Calculated properties

crystal & space group & system & method & onset voltage of reduction relative to lithium [V] & theoretical Li capacity of the first reduction plateau [mAh/g] & Li capacity of the first oxidation step [mAh/g] \\
\hline
ordered Rb0.5Li0.5Cl & P3121, no. 152 & metal: Li, start: crystal & r2SCAN meta-GGA & 0.00 & 0 & 109 \\